DFT results

Compound & Symmetry & Case & Method & Remark & ΔE_sub [eV] \\
\hline
TaMo3 intermetallic & P4/mmm & point defect Pb_Mo (site 1 of 4), on 1 of 24 sublattice sites & PET-OMat-S (machine-learned potential) & - & 2.74 \\
Co3ZnC (cobalt zinc carbide) & R-3m & point defect In_Zn, on 1 of 7 sublattice sites & r2SCAN & doubtful: the cells may be in different spin or electronic states, so their differences needn't come from the stated change & -0.02 \\
Co4PdSe8 (cobalt palladium selenide) & I-4m2 & point defect Zn_Co, on 1 of 8 sublattice sites & optB86b-vdW & doubtful: it includes the strain energy of another functional's geometry & 0.67 \\
Ba2ZnSn intermetallic & P21/m & point defect Ge_Sn, on 1 of 8 sublattice sites & r2SCAN & - & 0.35 \\
BeGePAs & Cc & point defect Sb_P, on 1 of 8 sublattice sites & r2SCAN+D3(BJ) & - & 1.16 \\
Na4AgCl5 (sodium silver chloride) & C2/m & point defect Se_Cl (site 2 of 3), on 1 of 15 sublattice sites & r2SCAN & - & 3.46 \\
KAuC2 & P4/mmm & Cd substituting for Au, 1 in 8 & r2SCAN+SOC & doubtful & 1.40 \\
MgB4 (magnesium boride) & Pnma & point defect Ag_Mg, on 1 of 8 sublattice sites & rVV10 & doubtful: it includes the strain energy of another functional's geometry & 2.27 \\
TiMoCu & P4/nmm & Ta substituting for Ti, 1 in 8 & r2SCAN & - & 0.46 \\
Sc3In3Ga2N8 (scandium indium gallium nitride) & C2/m & point defect S_N (site 5 of 5), on 1 of 24 sublattice sites & r2SCAN+D3(BJ)-ATM & - & 1.36 \\
RbNaPtAs2 (rubidium sodium platinum arsenide) & Cmcm & point defect Se_As, on 1 of 16 sublattice sites & PBEsol & - & -0.43 \\
Ag2Zn7 intermetallic & P-31m & point defect Cd_Ag, on 1 of 6 sublattice sites & PBEsol & - & 0.44 \\